formula	case	functional	remark	Si-29 contact hyperfine constant [MHz]	silicon-29 dipolar hyperfine coupling constant (A∥ − A_iso)/2 [MHz]
4H-silicon carbide	Al(Si)-Al(Si) associate, 4H polytype, charge 0, spin 1, on the quasi-cubic site of Si and the quasi-cubic site of Si, about Cs symmetry, nucleus: Si with 4 C at 1.86 to 1.89 Å, 3.57 Å from the atom with the most spin, mean of 2 alike	DD-PBE0 on HSE06 geometries	the ground state is unsure; probably depends on the cell's size; the isotropic part lacks core polarization	7.25	-0.32